| Compound | System | Theory | Remark | Result |
|---|---|---|---|---|
| Hf0.5Zr0.5O2 (orthorhombic, (100) orientation) on SiO2 (amorphous) | Zr atom (bonded to 6 O at 2.01 to 2.29 Å; 2.2 Å from the defect's centre; 3.7 Å into the orthorhombic Hf0.5Zr0.5O2 from the interface) at an O vacancy (charge +1; spin moment 1 μB; 3.0 Å into the orthorhombic Hf0.5Zr0.5O2 from the interface) in a stack | PBEsol ΔSCF on HSE06 geometries | atoms' shifts narrowly missed their lab check; one small model of the interface; the alloy is an ordered stand-in | initial-state part of the Zr 3d shift (relative to the mean line inside the orthorhombic Hf0.5Zr0.5O2 without the defect) -0.09 eV |
| otherwise H-terminated Si(001)-2×1 | band of the antisymmetric Ge-H stretch of GeH3 bonded to Ge (2 modes per cell) at the reacting site after the step GeH4(g) → GeH3* + H* (at the two atoms of one dimer (bare Si and bare Ge)), A_cell = 2.4 nm² | DFT-PBEsol | the product may have lower forms | intensity-weighted average harmonic wavenumber 2088 cm^-1 |